Simulation summary

[r2SCAN] SrMg₂PtGa (space group I4mm): Im ε_inter at ħω = 0.5 eV = 66, Im ε_inter at ħω = 0.75 eV = 33, Im ε_inter at ħω = 1 eV = 29, Im ε_inter at ħω = 1.25 eV = 20, Im ε_inter at ħω = 1.5 eV = 16, Im ε_inter at ħω = 2 eV = 9.2
[r2SCAN+rVV10 shifted to the HSE06 gap] CsAgSe (space group Cmcm): threshold energy for direct absorption of 1 per micrometer = 2.87 eV, computed optical absorption onset relative to Eg = 0.10 eV, threshold energy for direct absorption of 10 per micrometer = 3.18 eV, 589 nm absorption coefficient due to k-conserving transitions = 0.00 per μm, ideal PCE at 0.5 μm absorber thickness (direct transitions only) = 6.2 %